Computed values

compound, space group, system, functional, result
SnPtS4, #12, +1.5% uniaxial strain along [001], PBE+D3(BJ), distance from tin to the furthest atom in its first coordination sphere 2.588 Å; strain averaged over the two transverse directions -0.570 %
Sn3GeSi2N8, Pm, +2% biaxial strain in the (001) plane, DFT (PBEsol), distance from tin to the furthest atom in its first coordination sphere 2.094 Å; out-of-plane strain ε⊥ for the (001) orientation -1.771 %
SnGeO4, Cmmm, -1% biaxial strain in the (001) plane, DFT (PBEsol), distance from tin to the furthest atom in its first coordination sphere 2.057 Å; out-of-plane strain ε⊥ for the (001) orientation 0.728 %
SnSiGe2, #6, +1.5% biaxial strain in the (100) plane, DFT (r2SCAN), distance from tin to the furthest atom in its first coordination sphere 2.676 Å; out-of-plane strain ε⊥ for the (100) orientation -0.770 %